1. cubic ordered Sc0.75Al0.25N (Pm-3m), at p = 5 GPa: HSE06 hybrid DFT computed E_g (direct) 1.383 eV